DFT results

| Crystal | Symmetry | System | Functional | Remark | Result |
|---|---|---|---|---|---|
| baddeleyite-type hafnium oxide | - | N–Sc defect pair (N$_{O}$–Sc$_{Hf}$), charge -1, spin 1/2, on the O site with 4 Hf at a mean 2.20 Å, about C1 symmetry, nucleus: O with 2 Hf at 2.04 to 2.10 Å and 1 Sc at 2.07 Å, 2.63 Å from the atom with the most spin, mean of 2 alike | r2SCAN on HSE06 geometries | this charge is never the stable one; the sign means little, as η is near 1 | ¹⁷O C$_{Q}$ -0.90 MHz |
| wurtzite zinc oxide | - | Ag–vacancy defect pair (Ag$_{Zn}$–V$_{Zn}$), net spin 2 μB at charge +1 and 1 μB at charge 0 | HISS | the spin is unsure; this method missed its lab check | (1+/0) charge transition level above the VBM 0.76 eV; (1+/0) charge transition level below the CBM 2.70 eV |
| amorphous 4:1:1 indium-gallium-zinc oxide | - | O atom (bonded to 4 In; 2.82 Å from the defect) at an O vacancy holding one H (charge +1; as H on metal; the missing O was bonded to 2 In and 1 Ga; nearest metals Ga at 1.7 Å, In at 2.4 Å, In at 2.6 Å, In at 3.3 Å and In at 3.6 Å) | HSE06 on r2SCAN geometries | such values missed their lab check; a learned potential made the glass | ¹⁷O quadrupole coupling C_Q (eQV_zz/h) -2.46 MHz |
| O-site vacancy in an amorphous InGaZnO$_{4}$ model cooled at 270 K/ps | - | 168-atom sample no. 8 | DFT-r2SCAN | a learned potential made the glass; not checked against measurements; the RPA puts such levels lower in energy; corrected for the glass's own relaxation | energy separation E$_{C}$ − E$_{T}$ for the +2/0 transition between the lowest-energy sites of the two charge states -0.10 eV |
| amorphous 2:1:3 indium-gallium-zinc oxide | - | Zn atom (bonded to 4 O at 1.94 to 2.02 Å), defect-free, quenched sample 4 | r2SCAN with semicore states | such values missed their lab check; a learned potential made the glass | C_Q(⁶⁷Zn) -7.9 MHz |
| Zn/W co-substituted rutile TiO$_{2}$ (1 Zn and 1 W per 16 f.u., each replacing one Ti) | - | lowest arrangement found, stress-free, space group Fmm2, the ideal rutile cell's axes a ≤ b, single domain at 0 K and fixed strain | r2SCAN+rVV10 with PBEsol's Born charges and ε∞ | this method missed its lab check; undoped rutile TiO2 comes out much too soft | effective dielectric constant along the b axis over a ±1 MV/cm field range 200; b-axis polarization induced by an electric field of 1 MV/cm 17.63 μC/cm2; energy storage density at 1 MV/cm along b 7.25 J/cm³ |
| wurtzite gallium nitride | P6$_{3}$mc, No. 186 | F–Mn defect pair (F$_{N}$–Mn$_{Ga}$), charge +1, Cs symmetry, atom: the defect's F, with 3 Ga and 1 Mn as neighbours | PBEsol at r2SCAN's lattice | - | highest single-atom vibrational wavenumber with all other atoms frozen 242 cm⁻¹ |
| transition state in the aqueous oxidation of the Si-Ge bond of Si(GeH3)3-GeH3 (a cluster model of SiGe) by ClO⁻ | - | 3 further explicit waters, etchant at 1 mol/L, one-step oxidation; at this point: Si-O forms, Ge-O forms, Si-Ge breaks and O-Cl breaks | ωB97M-V/SMD//B3LYP-D4 | - | Wiberg bond order (WBO) of the silicon–germanium bond to the leaving group 0.79; IAO charge on the central Si atom 0.36 e; IAO charge q(Ge) of the leaving atom 0.21 e; Wiberg bond order of the Si–O bond being formed 0.42 |
| GeSe$_{2}$ with an amorphous structure | - | reaction Ge-Se + HCl → Ge-Cl + H-Se of one molecule with one Ge-Se bond, at one 2.5 Å bond picked for a low transition state, with the attacked Ge bonded to 3 Se, and the leaving Se to 2 Ge at an angle of 93° to the bond | PBE0-D3(BJ) on r2SCAN+rVV10 geometries | barely checked against measurements; a learned potential made the glass; probably about 0.2 eV too low, to judge by coupled cluster on molecules | transition-state energy relative to the gas-phase molecule and pristine glass 0.17 eV; barrier to reaction from the molecule's energetically most favourable state beside the bond 0.61 eV |
| amorphous 3:2:1 indium-gallium-zinc oxide | - | Zn atom (bonded to 5 O; 3.92 Å from the defect) at an O vacancy holding one H (charge +1; as H on metal; the missing O was bonded to 1 In, 2 Ga and 1 Zn; nearest metals Ga at 1.9 Å, In at 2.4 Å, Zn at 2.5 Å, Ga at 2.6 Å and Ga at 3.5 Å) | DFT-r2SCAN | such values missed their lab check; a learned potential made the glass; the sign means little, as η is near 1 | C_Q(⁶⁷Zn) 10.5 MHz; η (EFG) 0.96 |
| unsupported (0001) nanosheet of 7 cation layers taken from the wurtzite polymorph of GaN (P6_3mc) | - | 2×2 cell, with 3 × (OH⁻ added on the positive face and H⁺ added on the negative face), doped with 1 Sc for Ga per 35 Å² cell, dopants in the middle layers | LDA on r2SCAN+rVV10 geometries | not checked against measurements | solution energy (taking up rock-salt ScN and giving off wurtzite GaN) 1.214 eV per Sc |
| germanium (Ge) | Fd$\bar{3}$m, No. 227 | Te replacing Ge at the 90° Lomer dislocation, Burgers vector 1/2⟨110⟩, line along ⟨110⟩, glide plane (001), core structure: 5/7 ring, one defect per 16.1 Å of line | DFT-r2SCAN | the crystal between the cell's cores is strongly sheared | shortest interatomic distance from Te in the bulk crystal (charge state +2) 2.72 Å; Löwdin charge of Te in the bulk, charge state +2 0.38 e |
| MFM capacitor of tetragonal (P4mm) BaTiO$_{3}$ (001) with its VN(001) top and bottom electrodes shorted | - | 16 cation planes thick, ending in TiO2 below and BaO above, rock-salt VN strained to fit the film, abrupt single-domain model, polarized away from the top interface | LDA on r2SCAN+rVV10 geometries | not checked against measurements; carriers spilled into the film in r2SCAN+rVV10, so barriers and fields reflect a pinned band edge, not the interface | electric field in the film perpendicular to the interfaces (positive in the polarisation direction) 1.1 MV/cm |
| two-layer CdCl$_{2}$ with antiparallel alignment and atomic planes ordered AbC AcB from bottom to top | - | sites lettered from the bottom, anions in capitals | HSE06 on r2SCAN+rVV10 geometries | not checked against measurements | interlayer electrostatic potential difference (top minus bottom, averaged over each layer's atoms) -13.4 mV |
| cubic zinc-blende Al$_{0.75}$Sc$_{0.25}$N with 2.08% of the cations substituted by Zn and 2.08% by Zr | - | stress-free, one quasi-random Al34Sc12ZrZnN48 cell | HSE06 on r2SCAN+rVV10 geometries | not checked against measurements | ΔE$_{v}$ relative to wurtzite (anion alignment) 0.07 eV; conduction band minimum relative to that of the wurtzite phase, anion-aligned -0.94 eV |
| CaTiO$_{3}$ in the perovskite structure with 3 Nd and 3 Al substituting for Ca and Ti, respectively, per 8 f.u. | - | one quasi-random cell, stress-free, space group P1, pseudocubic axes a ≤ b ≤ c | DFT (LDA) | not checked against measurements | a-axis length 3.747 Å; length of lattice vector b 3.757 Å; unit cell parameter c 3.763 Å; formula-unit volume 52.98 Å^3 |